[rev-vdW-DF2] Ru(C2H5)(CO)2(a) → Ru(CO)2(a) + C2H5(a) on the ruthenium (10-11) surface (remark: the barrier may be far too high, as the path may not begin at the reactant's lowest pose): stretched Ru-C bond length in the TS geometry (bond breaking) = 2.92 Å, transition-state imaginary-mode wavenumber with immobile slab atoms, sign dropped = 177 cm-1, net Bader charge on the adsorbate in the activated complex = -0.77 e, zero-point energy contribution to the forward activation barrier = -0.08 eV
[rev-vdW-DF2] reaction Ru(chd)(CO)2* → Ru(chd)(CO)* + CO* on Al-terminated RuAl(100), chd: 1,3-cyclohexadiene: stretched Ru-C bond length in the TS geometry (bond breaking) = 3.11 Å, transition-state imaginary-mode wavenumber with immobile slab atoms, sign dropped = 102 cm-1, net Bader charge on the adsorbate in the activated complex = -2.85 e, zero-point energy contribution to the forward activation barrier = -0.07 eV